DFT results

r²SCAN gives ScZr2 (space group P63/mmc) a formation energy per atom of 0.02 eV/atom.